DFT results

crystal & space group & method & result \\
\hline
tetragonal Pb2SeS & P4/mmm & PET-OMAD-S (machine-learned potential) & shear modulus (Hill average) 23.61 GPa; Young's modulus (Hill average) 61.22 GPa; energy of mixing from PbSe and PbS in the Fm-3m structure 11.08 meV/atom; Poisson's ratio (Hill average) 0.296; longitudinal speed of sound in a polycrystal 3.183 km/s; transverse speed of sound in a polycrystal 1.713 km/s \\
CuAu-ordered AlGaAs2 & P-4m2 & PW91 & shear modulus (Hill average) 40.21 GPa; Young's modulus (Hill average) 100.2 GPa; energy of mixing from GaAs and AlAs in the F-43m structure 2.874 meV/atom; Poisson's ratio (Hill average) 0.246; longitudinal speed of sound in a polycrystal 5.257 km/s; transverse speed of sound in a polycrystal 3.051 km/s \\
orthorhombic Pd3TaTi2Si3 & Amm2 & SevenNet-0 (machine-learned potential) & shear modulus (Hill average) 38.78 GPa; Young's modulus (Hill average) 107.7 GPa; highest zone-centre vibration of the computed cell 367.8 cm⁻¹; Poisson's ratio (Hill average) 0.389; longitudinal speed of sound in a polycrystal 5.066 km/s; transverse speed of sound in a polycrystal 2.158 km/s \\
rhombohedral BiSbSeTe2 & R3m & PET-OMat-S+D3(BJ) (machine-learned potential) & shear modulus (Hill average) 22.04 GPa; Young's modulus (Hill average) 56.62 GPa; elastic constant C11 82.02 GPa; elastic constant C12 25.85 GPa; elastic constant C13 33.03 GPa; elastic constant C33 52.43 GPa \\
monoclinic SnPb3I8 & P2/m & PET-MAD-S 1.6+D3(BJ) (machine-learned potential) & shear modulus (Hill average) 6.87 GPa; Young's modulus (Hill average) 17.53 GPa; Poisson's ratio (Hill average) 0.275 \\
rhombohedral NbTaLi2O6 & R3 & CHGNet 0.3.0 (machine-learned potential) & shear modulus (Hill average) 50.99 GPa; Young's modulus (Hill average) 130.5 GPa; energy of mixing from LiNbO3 and LiTaO3 in the R3c structure 0.996 meV/atom; Poisson's ratio (Hill average) 0.280; longitudinal speed of sound in a polycrystal 5.375 km/s; transverse speed of sound in a polycrystal 2.972 km/s \\
B1 yttrium monophosphide & - & DFT (r2SCAN) & shear modulus (Hill average) 63.58 GPa; Young's modulus (Hill average) 154.2 GPa; elastic constant C11 206.0 GPa; elastic constant C12 30.95 GPa; elastic constant C44 51.22 GPa; Poisson's ratio (Hill average) 0.212 \\
tetragonal Ga3Co2Ir & P4/mmm & PET-OMat-S (machine-learned potential) & shear modulus (Hill average) 69.36 GPa; Young's modulus (Hill average) 184.6 GPa; elastic constant C11 248.4 GPa; elastic constant C12 156.2 GPa; elastic constant C13 140.8 GPa; elastic constant C33 264.2 GPa \\